Computed values

B on Ga's site next to Zn on Ga's site in wurtzite GaN (P63mc) (charge -1, atom: N with 1 B at 1.59 Å, 2 Ga at 1.96 to 1.97 Å and 1 Zn at 2.08 Å, 1.6 Å from the defect) was studied in HSE06 ΔSCF on r2SCAN geometries (remark: such values missed their lab check), where its core-level N 1s binding-energy shift (relative to the perfect crystal) equals -0.66 eV.